First-principles data

Calculations on the etch reaction LaF3(s) + 2 PEt3(g) → LaF3(PEt3)2(g) of LaF$_{3}$ (bulk) [P-3c1] with ωB97M-V//r2SCAN+rVV10 (remark: only r2SCAN+rVV10 has a lab check's verdict) yield an overall reaction energy per atom removed of 2.98 eV. With rev-vdW-DF2//r2SCAN+rVV10, we obtain for the reaction Al* + 3 F* + HI(g) → Al vacancy + AlF2I(g) + HF(g) at a top Al atom (originally bonded to 5 F) on α-AlF3(11-20) (1.39 nm² cell) (remark: r2SCAN+rVV10 missed its lab check on which materials etch) an overall reaction energy per atom removed of 3.87 eV. Calculations on the reaction Al* + 3 F* + 2 CF3COOH(g) → Al vacancy + AlF(CF3COO)2(g) + 2 HF(g) at a top Al atom (originally bonded to 3 O and 3 F) on fluorinated α-phase Al$_{2}$O$_{3}$(0001) with 15.3 F per square nanometre (cell area 1.37 nm²) with HSE06-D3(BJ)//r2SCAN+rVV10 (remark: r2SCAN+rVV10 missed its lab check on which materials etch) yield an overall reaction energy per atom removed of 4.53 eV. With rev-vdW-DF2//r2SCAN+rVV10, we obtain for the reaction Zn* + 2 F* + N2H4(g) → Zn vacancy + ZnF2(N2H4)(g) at a top Zn atom (originally bonded to 5 F) on ZnF$_{2}$ (110) surface (cell area 1.65 nm²) (remark: not checked against measurements) an overall reaction energy per atom removed of 2.16 eV. With RPBE//r2SCAN+rVV10, we obtain for the reaction Sc* + 3 F* + 2 CH3CN(g) → Sc vacancy + ScF3(CH3CN)2(g) at a top Sc atom (originally bonded to 5 F) on (100) ScF$_{3}$ at the fivefold site (cell area 1.62 nm²) (remark: not checked against measurements; includes a rearrangement of the surface; the vacancy's form may be peculiar to r2SCAN+rVV10) an overall reaction energy per atom removed of 3.22 eV. With RPBE//r2SCAN+rVV10, we obtain for the reaction Zr* + 4 F* + 2 SiH4(g) → Zr vacancy + ZrH2F2(g) + 2 SiH3F(g) at a top Zr atom (originally bonded to 6 F) on amorphous ZrF$_{4}$ (cell area 1.39 nm²) (remark: r2SCAN+rVV10 missed its lab check on which materials etch; one site of one small amorphous model) an overall reaction energy per atom removed of 3.74 eV. With rev-vdW-DF2//r2SCAN+rVV10, we obtain for the reaction Sn* + 4 F* + 2 CO(g) → Sn vacancy + SnF4(CO)2(g) at a top Sn atom (originally bonded to 6 F) on SnF4(001) (1.65 nm² cell) (remark: not checked against measurements) an overall reaction energy per atom removed of 2.84 eV. Calculations on the reaction Zr* + 4 F* + 4 Ga(NMe2)3(g) → Zr(NMe2)4(g) + 4 GaF(NMe2)2(g) at the added Zr atom (originally bonded to 6 F) on β-ZrF$_{4}$(100) with one ZrF$_{4}$ adunit (cell area 1.54 nm²) with rev-vdW-DF2//r2SCAN+rVV10 (remark: r2SCAN+rVV10 missed its lab check on which materials etch) yield an overall reaction energy per atom removed of 3.27 eV. Calculations on the etch reaction MnCl2(s) + iPrOH(g) → MnCl(OiPr)(g) + HCl(g) of MnCl$_{2}$ (bulk) [R-3m] with RPBE//r2SCAN+rVV10 (remark: only r2SCAN+rVV10 has a lab check's verdict) yield an overall reaction energy per atom removed of 1.66 eV. With rev-vdW-DF2//r2SCAN+rVV10, we obtain for the reaction Zr* + 4 F* + HNMe2(g) → Zr vacancy + ZrF3(NMe2)(g) + HF(g) at a top Zr atom (originally bonded to 6 F; already out on the surface, 6.4 Å from its lattice site) on F-terminated m-ZrO$_{2}$($\bar{1}$11) (18.0 F nm⁻²) (reconstructed surface, 1.33 nm² cell) (remark: r2SCAN+rVV10 missed its lab check on which materials etch; the surface has many rebuilt forms, and lower ones may exist; the surface is metastable, as it has a lower form) an overall reaction energy per atom removed of 3.10 eV. Calculations on the etch reaction PbF2(s) + HBr(g) → PbFBr(g) + HF(g) of PbF$_{2}$ (bulk) [Fm-3m] with r2SCAN+rVV10 yield an overall reaction energy per atom removed of 2.00 eV. Calculations on the reaction Sn* + 4 F* + Ga(NMe2)3(g) → Sn vacancy + SnF3(NMe2)(g) + GaF(NMe2)2(g) at a top Sn atom (originally bonded to 5 O and 1 F) on fluorinated rutile SnO$_{2}$(110) (9.3 F/nm²) (cell area 1.29 nm²) with ωB97M-V//r2SCAN+rVV10 (remark: r2SCAN+rVV10 missed its lab check on which materials etch; sensitive to the slab's thickness) yield an overall reaction energy per atom removed of 5.57 eV. Calculations on the etch reaction SrF2(s) + 2 HI(g) → SrI2(g) + 2 HF(g) of SrF$_{2}$ (bulk) [Fm-3m] with rev-vdW-DF2//r2SCAN+rVV10 (remark: only r2SCAN+rVV10 has a lab check's verdict) yield an overall reaction energy per atom removed of 3.72 eV.